formula  space group  functional  copper site moment [Bohr magnetons]  manganese site moment [Bohr magnetons]
MnCu2BaBr8  C2/m  r2SCAN+U+rVV10  -0.45  4.39